methylated amorphous SiO₂ with 2.8 Si-CH₃/nm² and 1.4 OH/nm² (model of SiOCH), reaction O-H* + Ru(EtCp)(dmpd) → O-Ru(EtCp)* + Hdmpd (Ru(EtCp)(dmpd) = (2,4-dimethylpentadienyl)(ethylcyclopentadienyl)ruthenium) at a full inhibitor layer of acetic acid (bound by AcOH + OH* → C2H3O2* + H2O; 0.7 per nm²), at a gas pressure of 10 Pa, in a 1.45 nm² simulation cell by transition-state theory on optB88-vdW//r2SCAN+rVV10 (remark: not checked against measurements; one patch of a glass that a learned potential made; the slab may have a lower form; with estimated vibrations) → −kB d ln k_des/d(1/T) of the gaseous product at 250 °C 1.39 eV, log10 of the rate coefficient for desorption of the gaseous product in s⁻¹ at 250 °C 6.3